Simulation summary

Task: estimate the BEEF-vdW result for the (100) surface of Rh₅Ta₄ [I4/mmm] (thickness t = 16.8 Å) (remark: doubtful: it includes the strain energy of another functional's geometry).
Answer: surface energy per unit area 2.54 J/m2

Task: estimate the EAM (force field) result for the (001) surface of Ag₃Au₂ [Immm] (thickness t = 7.2 Å).
Answer: surface energy per unit area 0.99 J/m2

Q: What does vdW-DF2 give for the (110) surface of CuPt₃ [P4/mmm] (thickness t = 9.7 Å) (remark: doubtful: it includes the strain energy of another functional's geometry)?
A: The surface energy per unit area is 1.20 J/m2.

Q: What does DFT (r2SCAN) give for the (110) surface of HfSc₄Mg₃ [P4/mmm] (thickness t = 9.1 Å)?
A: The surface energy per unit area is 1.22 J/m2.

Q: What does DFT (r2SCAN) give for the (100) surface of Al₅NbTi₂ [I4/mmm] (thickness t = 7.8 Å)?
A: The surface energy per unit area is 1.80 J/m2.

Task: estimate the MACE-MPA-0 (machine-learned potential) result for the (110) surface of Fe₄MnHf₅ [P4/mmm] (thickness t = 4.4 Å).
Answer: surface energy per unit area 1.95 J/m2

Q: What does r2SCAN+rVV10 give for the (110) surface of zirconium germanate [I4₁/amd] (thickness t = 4.7 Å)?
A: The surface energy per unit area is 1.48 J/m2.

Q: What does PET-OMAD-S+D3(BJ) (machine-learned potential) give for the (110) surface of ordered InAs₀.₅Sb₀.₅ [Pmc2₁] (thickness t = 15.4 Å)?
A: The surface energy per unit area is 0.63 J/m2.

Task: estimate the HISS result for the (11-20) surface of GdKS₂ [R-3m] (thickness t = 4.0 Å) (remark: doubtful: it includes the strain energy of another functional's geometry).
Answer: surface energy per unit area 0.60 J/m2

Task: estimate the hybrid DFT (HSE06) result for the (110) surface of barium chromate [I4₁/amd] (thickness t = 11.1 Å).
Answer: surface energy per unit area 0.33 J/m2

Q: What does AM05 give for the (11-20) surface of CoLa₂Ba [P-3m1] (thickness t = 10.1 Å)?
A: The surface energy per unit area is 0.93 J/m2.

Task: estimate the hybrid DFT (HSE06) result for the (110) surface of SnZnCoRh [F-43m] (thickness t = 8.6 Å) (remark: doubtful: it includes the strain energy of another functional's geometry).
Answer: surface energy per unit area 1.16 J/m2

Q: What does HSEsol give for the (10-10) surface of HfMoSi [P-62m] (12.1 Å film) (remark: doubtful: it includes the strain energy of another functional's geometry)?
A: The surface energy per unit area is 2.67 J/m2.

Task: estimate the vdW-DF-cx result for the (010) surface of Rh5Sn [C2/m] (3.9 Å film) (remark: doubtful: it includes the strain energy of another functional's geometry).
Answer: surface energy per unit area 2.39 J/m2

Q: What does EAM (force field) give for the (110) surface of Cu₃Ni₇ [C2/m] (thickness t = 10.1 Å)?
A: The surface energy per unit area is 1.93 J/m2.

Task: estimate the DFT (PBEsol) result for the (100) surface of IrRuLa₄ [Cmmm] (thickness t = 9.4 Å).
Answer: surface energy per unit area 0.77 J/m2

Q: What does r2SCAN+D3(BJ)-ATM give for the (100) surface of CaCuAl [Pnma] (7.0 Å film)?
A: The surface energy per unit area is 1.25 J/m2.

Task: estimate the MS-PBEl result for the (110) surface of ordered In₀.₅Ga₀.₅Sb [I-42d] (thickness t = 13.4 Å) (remark: doubtful: it includes the strain energy of another functional's geometry).
Answer: surface energy per unit area 0.43 J/m2

Q: What does hybrid DFT (HSE06) give for the (100) surface of In₂CuAgSe₄ [I-42m] (thickness t = 5.9 Å) (remark: doubtful: it includes the strain energy of another functional's geometry)?
A: The surface energy per unit area is 0.75 J/m2.

Q: What does DFT (r2SCAN) give for the (100) surface of V4Mo5 [I4/mmm] (9.1 Å film)?
A: The surface energy per unit area is 3.51 J/m2.

Task: estimate the DFT (r2SCAN) result for the (100) surface of Al₃Cu₇ [C2/m] (thickness t = 6.4 Å).
Answer: surface energy per unit area 1.75 J/m2

Task: estimate the PET-OMat-S (machine-learned potential) result for the (110) surface of Ga₅CuCo₄ [P4/mmm] (thickness t = 6.0 Å).
Answer: surface energy per unit area 1.26 J/m2

Q: What does DFT (PBEsol) give for the (100) surface of Ca2Ir2Al3 [C2/m] (9.4 Å film)?
A: The surface energy per unit area is 1.42 J/m2.

Q: What does DFT (r2SCAN) give for the (110) surface of VWPd4 [P4/mmm] (3.9 Å film)?
A: The surface energy per unit area is 2.15 J/m2.

Q: What does DFT (r2SCAN) give for the (11-20) surface of Ru5Pt [P-6m2] (8.1 Å film)?
A: The surface energy per unit area is 3.30 J/m2.

Task: estimate the r2SCAN+D3(BJ)+SOC result for the (101) surface of SnAg₄ [I4/m] (thickness t = 10.6 Å) (remark: doubtful: it includes the strain energy of another functional's geometry).
Answer: surface energy per unit area 1.17 J/m2

Q: What does DFT (PBEsol) give for the (100) surface of AlSc₂Si₂ [P4/mbm] (thickness t = 16.4 Å)?
A: The surface energy per unit area is 1.65 J/m2.

Task: estimate the DFT (r2SCAN) result for the (110) surface of AlZnSc₂ [P4/mmm] (thickness t = 4.7 Å).
Answer: surface energy per unit area 1.43 J/m2

Q: What does hybrid DFT (HSE06) give for the (100) surface of Rh₂ScSi₂ [I4/mmm] (thickness t = 3.9 Å) (remark: doubtful: it includes the strain energy of another functional's geometry)?
A: The surface energy per unit area is 2.02 J/m2.

Task: estimate the r2SCAN+SOC result for the (110) surface of PdPtZrSc [F-43m] (thickness t = 4.6 Å) (remark: doubtful: it includes the strain energy of another functional's geometry).
Answer: surface energy per unit area 1.29 J/m2

Q: What does MACE-MPA-0 (machine-learned potential) give for the (010) surface of La₆PSb₅ [C2/m] (thickness t = 20.3 Å)?
A: The surface energy per unit area is 0.86 J/m2.

Task: estimate the PET-OMat-S (machine-learned potential) result for the (100) surface of YRuZn2 [I4/mmm] (4.0 Å film).
Answer: surface energy per unit area 0.88 J/m2